Hg₄CdSeS₄ (P1, no. 1) by PET-OMAD-S (machine-learned potential) -> atomic volume 25.9 Å³ per atom
ZnCu₂IrSc₄ (R3̄m, no. 166) by r2SCAN+D3(BJ)-ATM -> atomic volume 17.0 Å³ per atom
B₃AlNAs₃ (Amm2, no. 38) by r²SCAN -> atomic volume 13.2 Å³ per atom
CoSb2-type rhodium diphosphide by r²SCAN -> atomic volume 15.1 Å³ per atom
ZnGa4As4S (R3m) by HSE06 -> atomic volume 22.4 Å³ per atom
ZrPd₂Si₂ (I4/mmm, no. 139) by r²SCAN -> atomic volume 15.8 Å³ per atom
AuPd₂Ta (Fmmm, no. 69) by r²SCAN -> atomic volume 15.8 Å³ per atom
Ir₃Ru₂NiBa₃Sb₂As₄ (P1, no. 1) by PET-OMat-S (machine-learned potential) -> atomic volume 22.9 Å³ per atom